Computed values

BH3 on clean RuAl(110) (coverage 1.00 per nm², intact) was studied in vdW-DF2 (remark: partly dissociated, with a bond stretched by over 18%), where its shortest bond from adsorbate B to surface Ru equals 2.29 angstrom. A Cl atom (in HCl, which has no bond to the surface; bonded to H) of reacted PCl3 (split into Cl2P (on O) and HCl (with H from the slab, with no bond to the surface)) on a-Al2O3 with OH coverage of 7.2 nm⁻² (coverage 0.90 per nm²) was studied in PBEsol ΔSCF on r2SCAN+rVV10 geometries (remark: not checked against measurements; one small patch, and a learned potential made the glass; the surface is metastable, as it has a lower form; other products may be lower), where its Cl 2p3/2 CLS vs. P-bonded Cl in gas-phase PCl3 equals -0.46 eV.